* Co1 Cu2 O2 S2 Sr2 [I4/mmm]: r²SCAN abs(C_Q) for Cu 2.20 MHz, maximum copper nuclear quadrupole resonance (NQR) frequency 1.10 MHz, electric field gradient V_zz at Co 2.81 ×10²¹ V/m², electric field gradient asymmetry η at the cobalt nucleus 0.59, abs(C_Q) for Co 28.5 MHz, maximum cobalt nuclear quadrupole resonance (NQR) frequency 5.89 MHz